DFT results

PET-OMAD-S (machine-learned potential) predicts that As_Te (site 3 of 3) in NbWSTe3 (space group P3m1) (1 in 12) (remark: doubtful: it includes the strain energy of another functional's geometry) has a substitution energy E_sub of 0.49 eV.
PET-OMat-S (machine-learned potential) gives Pb_Tl in NaTlIn2C2 (space group P-6m2) (1 in 4) a substitution energy E_sub of 0.25 eV.